rhombohedral Hf$_{2}$ZrFe$_{6}$Ni$_{3}$ (R$\bar{3}$m) by GGA-PBE -> heat of formation -0.15 eV per atom
orthorhombic HfTi$_{3}$O$_{8}$ (C222) by LAK (remark: doubtful: it includes the strain energy of another functional's geometry) -> heat of formation -3.53 eV per atom